Calculated properties

ScYN2 (C2/m) by SevenNet-l3i5 (machine-learned potential) → incompressibility 174 GPa